* In2Zr3TiS8 [R-3m]: r²SCAN volume 24.8 Å3/atom